Q: What does r2SCAN meta-GGA give for the Al-C pair (Al_Si–C_O) in α-quartz silicon(IV) oxide (P3221, #154) (charge +1, atom: Al with 3 O at 1.67 to 1.93 Å and 1 C at 2.00 Å, part of the defect)?
A: The Bader charge of Al (ground state) is 2.44 e.

Q: What does ωB97M-V//r2SCAN+rVV10 give for isopropoxodimethylaluminium adsorbed on amorphous Al2O3 film surface with an areal OH density of 7.2/nm² (1.11 nm² of surface per supercell) (remark: not checked against measurements; includes a surface proton's move; one patch of a glass that a learned potential made; the slab has a lower form)?
A: The molecular adsorption energy (negative if bound) is -2.74 eV.

Task: estimate the scalar-relativistic r2SCAN result for an isolated pair of neutral Te and Re atoms (lowest electronic state found).
Answer: energy of the next electron configuration found above the lowest (1.3 Å apart) 0.25 eV, energy of the next electron configuration found above the lowest (1.4 Å apart) 0.81 eV, energy of the next electron configuration found above the lowest (1.5 Å apart) 0.78 eV, energy of the next electron configuration found above the lowest (1.6 Å apart) 0.70 eV, energy of the next electron configuration found above the lowest (1.8 Å apart) 0.10 eV and energy of the next electron configuration found above the lowest (2 Å apart) 0.06 eV

Task: estimate the rev-vdW-DF2 result for subsurface interstitial C under the Si-terminated TaSi2(10-12) surface (1.0 C atoms/nm², most stable site up to 2.15 Å deep) (remark: this method missed its lab check on pure metals).
Answer: absorption energy (C taken from gaseous CH4 minus 2 H2, negative if exothermic) 2.31 eV and energy relative to C on the surface 0.43 eV

Task: estimate the rev-vdW-DF2 result for Al(EtCp)Cl2 adsorbed on Al/Co-terminated CoAl(110).
Answer: shortest bond from adsorbate Al to surface Co 2.34 Å, shortest bond from adsorbate Al to surface Al 2.62 Å, shortest bond from adsorbate C to surface Co 2.07 Å, shortest bond from adsorbate C to surface Al 2.27 Å, shortest bond from adsorbate Cl to surface Co 2.36 Å and longest C-C bond length within the adsorbate 1.53 Å

Task: estimate the r2SCAN-D4//ωB97X-D3(BJ) result for cleavage of the Mo(CO)4(OH2)–CO bond in gas-phase Mo(CO)5(OH2) (remark: not checked against measurements).
Answer: bond dissociation energy at 0 K 1.59 eV

Task: estimate the r2SCAN+rVV10//rev-vdW-DF2 result for MoOF4* dissociation to MoF4* + O* on O/Mo(110) with an initial coverage of 8.0 O atoms/nm² (slab area 1.12 × 10⁻¹⁴ cm² per cell) (remark: this method puts whole depositions too far uphill; the layer rearranges into a higher form than its reference, and a lower one may exist).
Answer: reaction energy (each species adsorbed separately) -0.72 eV

Task: estimate the r2SCAN meta-GGA result for oxygen interstitial defect in a-In-Ga-O, In/Ga = 2/1 (site forming a peroxide in charge state 0, one O bonded to Ga (1.98 Å) and In (2.26 Å), the other to two In (2.22 and 2.24 Å)) (remark: a learned potential made the glass; not checked against measurements, and a related check on crystals missed; the RPA puts such levels lower in energy; one site in one model).
Answer: transition level below conduction band (0/-2) 0.59 eV